Computed values

H interstitial (H_i) near the interface, o-Hf<sub>0.5</sub>Zr<sub>0.5</sub>O<sub>2</sub>(100) on a-Al<sub>2</sub>O<sub>3</sub>, 0.9 Å into the orthorhombic Hf0.5Zr0.5O2 from interface 2, bonded to 1 O at charge +1, bonded to 1 Al + 1 Hf + 1 Zr at charge -1
functional: HISS
remark: one site in one model; the same calculation in HSE06 missed its lab check
CTL (+1/-1) relative to the o-Hf<sub>0.5</sub>Zr<sub>0.5</sub>O<sub>2</sub> VBM: 4.38 eV

O vacancy with added H near the interface of orthorhombic Hf<sub>0.5</sub>Zr<sub>0.5</sub>O<sub>2</sub>(100) on amorphous SiO<sub>2</sub>, orthorhombic Hf<sub>0.5</sub>Zr<sub>0.5</sub>O<sub>2</sub> side, distance to interface 1 = 1.8 Å
functional: TASK
remark: one site in one model; a metastable level in HSE06; the same calculation in HSE06 missed its lab check
CTL (+1/0) relative to the o-Hf<sub>0.5</sub>Zr<sub>0.5</sub>O<sub>2</sub> VBM: 4.72 eV
CTL (0/-1) relative to the o-Hf<sub>0.5</sub>Zr<sub>0.5</sub>O<sub>2</sub> VBM: 3.93 eV